First-principles data

Within GGA-PBEsol, sulfur at the oxygen position (site 3 of 8) in ordered Mg0.875Zn0.125O [Cm, No. 8] (1 in 32) is found to have a calculated largest E_g near the Fermi energy of 2.571 eV and a calculated energy gap between occupied and unoccupied states of 2.571 eV.

RhTeBr [R3m, No. 160] was studied in HISS, where its conduction-band effective mass equals 0.51 m_0.

Neutral lithium in an interstitial position in cubic perovskite TlMnCl3 (30-atom cell) was studied in GGA-PBEsol (remark: doubtful), where its total magnetic moment per cell equals 0.000 Bohr magnetons and its largest single-site spin moment (m_max) equals 4.176 Bohr magnetons.

YScRuAg(110) [P4mm, No. 99] (9.3 Å film) was studied in optB88-vdW, where its work function φ equals 3.23 eV.

Germanium at the thallium position in Li2AgTlCl6 [R3, No. 146] (1 in 4) was studied in r²SCAN, where its total magnetic moment per cell equals 1 Bohr magnetons and its largest single-site spin moment (m_max) equals 0.258 Bohr magnetons.

Tantalum at the scandium position in Y2ScAg [P4/mmm, No. 123] (1 in 8) was studied in r²SCAN, where its a-axis length equals 3.519 Å, its c lattice constant equals 8.429 Å, its average distance from the impurity site to the 12 nearest atoms equals 3.337 Å and its relative change in volume per atom equals -1.962 %.

A neutral Al vacancy (site 4 of 4) in InGa2Al5N8 [Pmm2] (32-atom cell) was studied in GGA-PBEsol, where its calculated largest E_g near the Fermi energy equals 1.720 eV and its calculated energy gap between occupied and unoccupied states equals 0.000 eV.

SnPtGe(110) [F-43m, No. 216] (6.6 Å film) was studied in r²SCAN, where its work function φ equals 4.58 eV.

Within r²SCAN, a neutral Al-on-As antisite (next to 4 Al) in GaAl5P4As2 [P3m1] (36-atom cell) is found to have an average outward displacement of the defect's nearest neighbors of 0.085 Å and a maximum atomic displacement in the host lattice of 0.197 Å.

Within DFT-LDA, arsenic at the sulfur position (site 1 of 6) in CdZn7S6Se2 [Cm, No. 8] (1 in 12) (remark: doubtful) is found to have a total magnetic moment per cell of 0.333 Bohr magnetons and a largest single-site spin moment (m_max) of 0.147 Bohr magnetons.

Iron at the technetium position in LiCa2TcH6 [Fm-3m, No. 225] (1 in 4) was studied in HSE, where its calculated energy gap between occupied and unoccupied states equals 1.641 eV, its total magnetic moment per cell equals 1 Bohr magnetons and its largest single-site spin moment (m_max) equals 0.869 Bohr magnetons.

Within HISS, GaAl4N2As3(11-20) [R3m, No. 160] (7.3 Å film) (remark: doubtful: the cells may differ in a second way, such as a distortion that only some of them made, so their differences needn't come from the stated change) is found to have a calculated lowest direct bandgap of 2.450 eV.

Ca2Zn2As3 [P-1, No. 2] was studied in r²SCAN, where its calculated largest E_g near the Fermi energy equals 0.495 eV and its calculated energy gap between occupied and unoccupied states equals 0.495 eV.

Mo2Zn(10-10) [P-3m1, No. 164] (7.7 Å film) was studied in r²SCAN, where its density of electronic states g(E) within roughly 0.2 eV on either side of the Fermi level equals 0.847 states/eV per atom.

Within HSE, K2CdSiTe4 [I-42m, No. 121] is found to have a calculated lowest direct bandgap of 1.944 eV.

Ti4Rh3 [R-3, No. 148] was studied in DFT-LDA, where its density of electronic states g(E) within roughly 0.4 eV on either side of the Fermi level equals 1.111 states/eV per atom.